harmonic transition-state theory on RPBE//rev-vdW-DF2 predicts that RuO(C6H6)* dissociation into RuO* and C6H6* on Ru(0001) has a log10(kf/s⁻¹) at 200 °C of 9.6, a log10(kf/s⁻¹) at 300 °C of 10.2, a log10(kf/s⁻¹) at 400 °C of 10.6 and a log10 of the reverse rate constant in s⁻¹ at 300 °C, per site at unit coverages of 2.8.
harmonic transition-state theory on RPBE//rev-vdW-DF2 predicts that the Ta(NH3)Cl*-to-Ta(HCl)(NH2)* step on an ε-TaN(10-11) slab terminated by N atoms (remark: only an estimate, as no saddle converged) has a log10(kf/s⁻¹) at 200 °C of -4.3, a log10(kf/s⁻¹) at 300 °C of -1.4, a log10(kf/s⁻¹) at 400 °C of 0.7 and a common logarithm of the rate constant of the back reaction in s⁻¹ at 300 °C of 12.5.
harmonic transition-state theory on r²SCAN+rVV10//rev-vdW-DF2 predicts that Cl loss from SiCl3I* to give SiCl2I* and Cl* on the Si-terminated (10-11) facet of hexagonal-phase MoSi2 (remark: the same calculation in rev-vdW-DF2 missed its lab check on barriers; the surface itself rearranges) has a log10(kf/s⁻¹) at 200 °C of 2.4, a log10(kf/s⁻¹) at 300 °C of 4.2, a log10(kf/s⁻¹) at 400 °C of 5.5, a log10 of the reverse rate constant in s⁻¹ at 300 °C, per site at unit coverages of -6.5 and a log₁₀ of the surface reaction probability per collision from the gas phase at 300 °C of -8.1.
harmonic transition-state theory on optB88-vdW//rev-vdW-DF2 gives SiH2N(CH3)2(a) → SiHN(CH3)2(a) + H(a) on the Si-terminated (110) face of Mo3Si (remark: the same calculation in rev-vdW-DF2 missed its lab check on barriers) a log10(kf/s⁻¹) at 200 °C of 9.2, a log10(kf/s⁻¹) at 300 °C of 10.0 and a log10(kf/s⁻¹) at 400 °C of 10.5.
harmonic transition-state theory on rev-vdW-DF2 predicts that the reaction CH* + O* → OH* + C* on W(110) (remark: this method missed its lab check on barriers) has a log10 k_fwd (s⁻¹ per site, unit coverages) at 200 °C of -10.0, a log10 k_fwd (s⁻¹ per site, unit coverages) at 300 °C of -6.0, a log10 k_fwd (s⁻¹ per site, unit coverages) at 400 °C of -3.1 and a log10 of the reverse rate constant in s⁻¹ at 300 °C, per site at unit coverages of 6.5.
harmonic transition-state theory on rev-vdW-DF2 gives CH3C(CH3)NH(a) → CH3C(CH3)N(a) + H(a) on the Al-terminated (110) face of Al3Ta (remark: this method missed its lab check on barriers; a structure isn't fully relaxed; the program warned about an electronic state) a log10(kf/s⁻¹) at 200 °C of 2.7, a log10(kf/s⁻¹) at 300 °C of 4.5, a log10(kf/s⁻¹) at 400 °C of 5.7 and a log₁₀ of the surface reaction probability per collision from the gas phase at 300 °C of -1.8.
harmonic transition-state theory on rev-vdW-DF2 gives the elementary step CH2CHCHCH2* + * → CH2CHCHCH* + H* on Mo(110) (remark: this method missed its lab check on barriers) a log10(kf/s⁻¹) at 200 °C of 7.6, a log10(kf/s⁻¹) at 300 °C of 8.6, a log10(kf/s⁻¹) at 400 °C of 9.3, a log10 of the reverse rate constant in s⁻¹ at 300 °C, per site at unit coverages of 4.0 and a log₁₀ of the surface reaction probability per collision from the gas phase at 300 °C of 0.0.
harmonic transition-state theory on optB88-vdW//rev-vdW-DF2 gives MoNF5(ad) → MoF5(ad) + N(ad) on β-Mo2N(001) (Mo/N-terminated) (remark: the same calculation in rev-vdW-DF2 missed its lab check on barriers) a log10(kf/s⁻¹) at 200 °C of 5.3, a log10(kf/s⁻¹) at 300 °C of 6.6, a log10(kf/s⁻¹) at 400 °C of 7.4 and a log10 of the reverse rate constant in s⁻¹ at 300 °C, per site at unit coverages of -5.3.
harmonic transition-state theory on optB88-vdW//rev-vdW-DF2 gives the elementary step CHNH* → CH* + NH* over (Ni,Si)-terminated NiSi(010) indexed with b < a < c (remark: the same calculation in rev-vdW-DF2 missed its lab check on barriers) a log10(kf/s⁻¹) at 200 °C of -0.2, a log10(kf/s⁻¹) at 300 °C of 2.1, a log10(kf/s⁻¹) at 400 °C of 3.8 and a log10 of the reverse rate constant in s⁻¹ at 300 °C, per site at unit coverages of -4.2.
harmonic transition-state theory on RPBE//rev-vdW-DF2 predicts that the surface dissociation step AlH3Cl* + * → AlH3* + Cl* on Al/Sc-terminated Al3Sc(111) has a log10(kf/s⁻¹) at 200 °C of 8.6, a log10(kf/s⁻¹) at 300 °C of 9.2, a log10(kf/s⁻¹) at 400 °C of 9.6 and a log10 of the reverse rate constant in s⁻¹ at 300 °C, per site at unit coverages of 7.1.
harmonic transition-state theory on optB88-vdW//rev-vdW-DF2 predicts that the reaction Al(CH3)2ClF* → Al(CH3)ClF* + CH3* on Al-terminated γ-TiAl(110) (remark: the same calculation in rev-vdW-DF2 missed its lab check on barriers) has a log10(kf/s⁻¹) at 200 °C of 2.4, a log10(kf/s⁻¹) at 300 °C of 4.0, a log10(kf/s⁻¹) at 400 °C of 5.1 and a log10 of the reverse rate constant in s⁻¹ at 300 °C, per site at unit coverages of 4.5.
harmonic transition-state theory on optB88-vdW//rev-vdW-DF2 gives the surface dissociation step AlH2Cl* + * → AlHCl* + H* on Al/Co-terminated CoAl(110) (remark: the same calculation in rev-vdW-DF2 missed its lab check on barriers) a log10(kf/s⁻¹) at 200 °C of 13.0, a log10(kf/s⁻¹) at 300 °C of 13.1, a log10(kf/s⁻¹) at 400 °C of 13.1, a log10 of the reverse rate constant in s⁻¹ at 300 °C, per site at unit coverages of 11.6 and a log₁₀ of the surface reaction probability per collision from the gas phase at 300 °C of 0.0.
harmonic transition-state theory on optB88-vdW//rev-vdW-DF2 predicts that cleavage of iodine from surface-bound SiHI3, with SiHI2 and I both staying adsorbed, on C54-TiSi2(111) terminated by silicon (remark: the same calculation in rev-vdW-DF2 missed its lab check on barriers) has a log10(kf/s⁻¹) at 200 °C of 9.9, a log10(kf/s⁻¹) at 300 °C of 10.4, a log10(kf/s⁻¹) at 400 °C of 10.7, a log10 of the reverse rate constant in s⁻¹ at 300 °C, per site at unit coverages of 1.0 and a log₁₀ of the surface reaction probability per collision from the gas phase at 300 °C of -0.8.
harmonic transition-state theory on rev-vdW-DF2 predicts that the surface dissociation step Ti(NH)F4* + * → Ti(NH)F3* + F* on N/Ti-terminated TiN(100) (remark: this method missed its lab check on barriers) has a log10(kf/s⁻¹) at 200 °C of 0.2, a log10(kf/s⁻¹) at 300 °C of 2.4, a log10(kf/s⁻¹) at 400 °C of 4.0 and a log10 of the reverse rate constant in s⁻¹ at 300 °C, per site at unit coverages of 2.6.
harmonic transition-state theory on optB88-vdW//rev-vdW-DF2 gives CH3CH(CH)NC(CH3)O* + O* -> CH3CH(C)NC(CH3)O* + OH* on Co (0001) (remark: the same calculation in rev-vdW-DF2 missed its lab check on barriers) a log10 k_fwd (s⁻¹ per site, unit coverages) at 200 °C of 1.1, a log10 k_fwd (s⁻¹ per site, unit coverages) at 300 °C of 3.3, a log10 k_fwd (s⁻¹ per site, unit coverages) at 400 °C of 4.8 and a log10 of the reverse rate constant in s⁻¹ at 300 °C, per site at unit coverages of 4.8.
harmonic transition-state theory on RPBE//rev-vdW-DF2 predicts that CO2(a) → CO(a) + O(a) on the Si-terminated (10-12) face of NbSi2 (remark: the surface itself rearranges; the reactant is unbound in this method, so this means little) has a log10(kf/s⁻¹) at 200 °C of 9.5, a log10(kf/s⁻¹) at 300 °C of 10.1 and a log10(kf/s⁻¹) at 400 °C of 10.5.